With r2SCAN+rVV10, we obtain for NaBaBi [P-62m] a bulk modulus of 27 GPa.
Calculations on Li4Sc2Nb2C3 [P-3m1] with r2SCAN yield a bulk modulus of 46 GPa.
Calculations on D03 NdMg3 with PBE yield a bulk modulus of 39 GPa.
Calculations on TaF5 (tantalum(V) fluoride) [I4/mmm] with r2SCAN+rVV10 yield a bulk modulus of 28 GPa.
With r2SCAN, we obtain for NiAuTe2 [P-3m1] (nonmagnetic calculation) a bulk modulus of 94 GPa.
With r2SCAN, we obtain for ScMg3Cu4 [Im-3m] a bulk modulus of 80 GPa.
Calculations on BiAlO4 [I41md] with r2SCAN yield a bulk modulus of 180 GPa.
Calculations on pyrite-type PtP2 [Pa-3] with PBE yield a bulk modulus of 176 GPa.